When phosphorus substituting for scandium at the coincidence interface of Al3Sc(111) with N-terminated wurtzite-type AlN(000-1) (one solute atom per 1.16 nm², matched at 4:13 surface cells, rotated by 13.9°, AlN strained by 3.2% and 3.2%) is calculated with r²SCAN (remark: not checked against measurements; an idealized interface, with no sites tried inside the AlN; the conductor would break within itself first; the fracture surfaces are metastable), the E_seg^FS, substitutional solute from bulk Al3Sc to the Al3Sc fracture surface (negative = bound) is -2.73 eV. We ran HSE06-D3(BJ) on r²SCAN+rVV10 geometries on a parallel MoSi2N4 bilayer with the top layer displaced halfway from AbBcBbA BcCaCcB to AbBcBbA CaAbAaC registry (at +2% biaxial strain, sites lettered from the bottom, anions in capitals) (remark: not checked against measurements; sensitive to the layer spacing, which this method didn't relax) and found that its energy vs. the AbBcBbA BcCaCcB stacking is 19.88 meV per unit cell. When an O atom (bonded to 1 Ga and 3 Zn; 3.88 Å from the defect) at an O vacancy holding two H (charge +2; as one H on metal and a hydroxyl; the missing O was bonded to 2 Ga and 1 Zn; nearest metals Ga at 1.9 Å, Ga at 1.9 Å, Ga at 2.9 Å, Zn at 3.0 Å and Zn at 3.3 Å) in amorphous gallium zinc oxide with an atomic Ga:Zn ratio of 1:2 is calculated with r²SCAN (remark: not checked against measurements; a learned potential made the glass; without the cell's charged background, about 0.2 eV higher per unit of positive charge; with the core hole its sign may differ), the initial-state chemical shift of the O 1s binding energy from its mean in the defect-free film is 0.50 eV and the initial-state chemical shift of the O 1s XPS binding energy from the same atom's defect-free value is 0.31 eV. We ran r²SCAN+rVV10 on polar orthorhombic (Pca21) HfO2 with Mg on 6.25% of the cation sites and compensating vacancies on 3.12% of the O sites (clamped to the polar phase's (111) plane at 0% biaxial strain, in its own lowest orientation, one quasi-random Hf30Mg2O62 cell) and found that its ECN of Mg is 5.2, its average bond distance of Mg to its bonded neighbors is 2.076 Å, its ECN of Hf is 6.6, its average bond distance of Hf to its bonded neighbors is 2.125 Å, its ECN of O is 3.4 and its average bond distance of O to its bonded neighbors is 2.122 Å. When a free-standing (-111) film of 6 cation layers cut from monoclinic (P21/c) ZrO2 (bare, doped with 2 Lu for Zr and 1 O vacancy per 44 Å² cell, dopants in the second cation layer) is calculated with one-shot HSE06 on r²SCAN+rVV10 orbitals and geometries (remark: not checked against measurements; includes a move of the O vacancy to the surface; the k-mesh can miss a band edge; 4f levels left out), the vacuum level on the side nearer the dopants minus the valence band edge energy is 6.88 eV, the ionisation potential of the surface furthest from the dopants is 7.59 eV, the electron affinity of the surface near the dopants is 1.79 eV, the electron affinity χ on the far side of the film is 2.50 eV and the calculated electronic band gap (counting any surface states) is 5.09 eV. We ran harmonic transition-state theory on RPBE//rev-vdW-DF2 on the reaction Rh(hfac)(CO)2* → Rh(CO)2* + hfac* on Rh(111) precovered with 4.5 C2H5 per nm² (1.57 nm² cell, hfac: hexafluoroacetylacetonate) (remark: may be too fast, as any rise to the separated fragments isn't counted) and found that its log10 of the unblocked reaction probability per gas-surface encounter at 300 °C (no blocking by the layer) is -42.9. When a C atom (in C8H10O2Ru; bonded to 2 H, C and Ru; one of 2 alike) of the adsorbed product of the step Ru(dmbd)(CO)3 → Ru(dmbd)(CO)2* + CO* (dmbd = 2,3-dimethylbutadiene) on bare W(110) (coverage 0.88 per nm²) is calculated with r²SCAN on r²SCAN+rVV10 geometries (remark: the product may have lower forms), the Q_Bader of C (ground state) is -0.14 e and the full span of initial-state C 1s XPS shifts within the set of like atoms (highest − lowest) is 0.09 eV. We ran harmonic transition-state theory on RPBE//rev-vdW-DF2 on the reaction Si3H8* → SiH3SiH2SiH2* + H* on Si-terminated Mo3Si(110) precovered with 14.8 F per nm² (1.35 nm² cell) (remark: the surface itself rearranges; the layer rearranges into a lower form than its reference; the layer has a lower arrangement that the search missed; counts from the reactant's rearranged layer; the top may be too high, as its layer is in a higher form than the reactant's; may include a further rebuilding of the surface) and found that its base-10 logarithm of the per-site reverse rate constant in s⁻¹ at 300 °C and unit coverages is 5.0. We ran r²SCAN on PtAl2 in Fm-3m (fluorite-type structure, in shear on (001) along [100], other stresses relaxed) (remark: past the first instability in r2SCAN) and found that its lowest phonon frequency on a small supercell's q-grid at shear strain γ = 8.8% (zone-center acoustic modes omitted, negative for an unstable mode) is -0.53 THz. When the gas-phase proton-transfer reaction SiHClF2 + HF → SiHF3 + HCl is calculated with transition-state theory with Eckart tunneling on PW6B95-D3(BJ)//ωB97X-D3(BJ) (remark: the same calculation in ωB97M-V missed its lab check on rates), the log10 rate constant (cm3 molecule-1 s-1, 100 °C, high-P limit) is -27.1, the log10 rate constant (cm3 molecule-1 s-1, 200 °C, high-P limit) is -24.1, the log10 rate constant (cm3 molecule-1 s-1, 300 °C, high-P limit) is -22.2 and the log10 rate constant (cm3 molecule-1 s-1, 400 °C, high-P limit) is -20.8. When the P_In-N_P complex in zinc-blende indium monophosphide in F-43m, no. 216 (charge +1, spin 1/2, about C3v symmetry, nucleus: In with 4 P at 2.54 to 2.61 Å, 7.05 Å from the atom with the most spin, mean of 3 alike) is calculated with HSE (remark: this charge is never the stable one), the N↑ − N↓ in the atom's Voronoi cell is 0.003 electrons and the l = 1 component of the spin population in the atom's PAW sphere is 0.002 electrons. When a H_i center in theta-aluminum(III) oxide (charge -1, Cs symmetry, local vibrational mode: the 3rd highest of 3, a bend or wag of H across its bonds to Al and Al) is calculated with RPBE at r²SCAN's lattice, the harmonic vibrational frequency is 1195 cm^-1. We ran r²SCAN+rVV10//rev-vdW-DF2 on the reaction Ir(EtCp)(cod)* + H* → Ir(cod)* + EtCpH* on Ir(211) (EtCpH: 1-ethylcyclopentadiene, cod: 1,5-cyclooctadiene) (remark: this method puts whole depositions too far uphill; an adsorbate's ring lies on the surface, and has nearly left its metal) and found that its reaction energy with each species adsorbed separately is -1.30 eV. We ran r²SCAN on an O atom (neighbours Ga at 1.82 Å (which has 4 O), Zn at 1.95 Å (4 O), Ga at 2.01 Å (4 O); 2.88 Å from the defect) at an O vacancy (charge 0; the missing O was bonded to 3 Ga; nearest metals Ga at 1.5 Å, Ga at 1.5 Å, Ga at 2.0 Å, Ga at 3.2 Å and Zn at 3.3 Å) in amorphous gallium zinc oxide with an atomic Ga:Zn ratio of 5:1 (remark: such values missed their lab check; a learned potential made the glass) and found that its electric quadrupole coupling constant C_Q of the O-17 nucleus is 4.83 MHz and its EFG asymmetry parameter η is 0.49. When Li on Ta's site in amorphous TaB2 (mean over sites) is calculated with r²SCAN (remark: not checked against measurements; a learned potential made the glass), the substitutional formation energy referenced to bulk Li and bulk Ta is 0.83 eV. When the Ta_Zr-Sc_Zr complex in monoclinic zirconium(IV) oxide (charge +1, spin 1/2, about C1 symmetry, nucleus: Sc with 7 O at 2.06 to 2.27 Å, part of the defect, 2.14 Å from the atom with the most spin) is calculated with HSE, the N↑ − N↓ in the atom's Voronoi cell is -0.011 electrons, the s-projected spin magnetization within the atom's PAW sphere is -0.001 electrons, the l = 1 component of the spin population in the atom's PAW sphere is -0.002 electrons and the d-projected spin magnetization within the atom's PAW sphere is -0.012 electrons. When the reaction Si-C + H2S → Si-SH + H-C of one molecule with one Si-C bond in amorphous SiOCN with 11 at.% H (Si40O40N18C10H14 model) (at the bond with the lowest transition state found) is calculated with r²SCAN on r²SCAN+rVV10 geometries (remark: barely checked against measurements; the glass is a bond-switching model; probably about 0.2 eV too low, to judge by coupled cluster on molecules), the barrier to reaction from the molecule's energetically most favourable state beside the bond is 1.05 eV. When an O atom (bonded to 2 Ga and 1 Zn; 3.16 Å from the defect) at an O vacancy (charge 0; the missing O was bonded to 2 Ga and 1 Zn; nearest metals Zn at 1.6 Å, Ga at 1.7 Å, Ga at 2.4 Å, Ga at 3.1 Å and Ga at 3.2 Å) in amorphous gallium zinc oxide with an atomic Ga:Zn ratio of 2:1 is calculated with r²SCAN (remark: such values missed their lab check; a learned potential made the glass), the electric quadrupole coupling constant C_Q of the O-17 nucleus is 5.11 MHz and the EFG asymmetry parameter η is 0.62. When the band of the C-C stretch of CH3 bonded to C (mixed with the rock of CH3 bonded to C; the higher in wavenumber of 2 such; one mode per cell) at the reacting site after the step Ge-H* + Hf(NEtMe)4 → Ge-Hf(NEtMe)3* + HNEtMe on Ge(100)-(2×1), with one H on each dimer atom (1.3 nm² cell) is calculated with GGA-PBEsol (remark: not checked against measurements; the product may have lower forms), the IR intensity per cell from the dynamic dipole normal to the surface is 0.4 km/mol. We ran PBEsol on HSE06 geometries on the v_Ga-N_P complex in zinc-blende gallium monophosphide in F-43m, no. 216 (charge -1, spin 1, about C3v symmetry, nucleus: Ga with 4 P at 2.36 to 2.37 Å, 4.6 Å from the atom with the most spin, mean of 6 alike) and found that its N↑ − N↓ in the atom's Voronoi cell is 0.000 electrons. We ran PBE0-D3(BJ)/SMD//B3LYP-D4 on the oxidation of the Si-Si bond in the Si(OH)3-Si(GeH3)3 cluster (a model for SiGe) by CH3C(O)OOH in aqueous medium (3 further explicit waters, etchant at 1 mol/L, multistep oxidation) (remark: this method missed its lab check; in ωB97M-V/SMD it lies below a neighboring minimum, so is no barrier from that side) and found that its ΔG(separated reactants → TS2) at 25 °C (H transfer) is 49.2 kJ mol⁻¹. When Ti-doped polar orthorhombic Hf0.25Zr0.75O2 (Pca2₁) with Ti on 6.25% of cation sites (stress-free, one quasi-random Zr23Hf7Ti2O64 cell) is calculated with r²SCAN, the average clamped static dielectric constant is 27.5, the static dielectric constant along the long a axis at fixed strain is 22.7, the static relative permittivity ε_r along the b axis at constant strain is 29.9 and the static relative permittivity ε_r along the polar c-axis at constant strain is 30.1. We ran r²SCAN+rVV10 on a short-circuited Pd(001)/wurtzite AlN(0001)/Pd(001) capacitor (8 cation planes thick, fcc Pd strained to fit the film, abrupt single-domain model) (remark: not checked against measurements) and found that its zero-field P_z of the mid-film structure (layered hexagonal reference) is 133.9 μC/cm2, its electric displacement field at the center of the film is 132.8 μC/cm2, its mid-film ε_⊥ (vs. bulk clamped to the film's in-plane lattice) is -0.1 % and its average out-of-plane polar cation–anion displacement in the bulk is 0.59 Å. We ran r²SCAN+rVV10 on a Cl atom (bonded to Si, and to Si of the surface; Cl-Si 2.22 Å, Cl-surface Si 2.25 Å; one of 2 alike) of intact adsorbed SiHCl3 on clean β-Si3N4(0001) surface (coverage 0.67 per nm²) (remark: the surface is metastable, as it has a lower form; at best metastable, as a reacted form is lower) and found that its height above the topmost non-hydrogen atom of the adsorbate-free surface is 1.5 Å.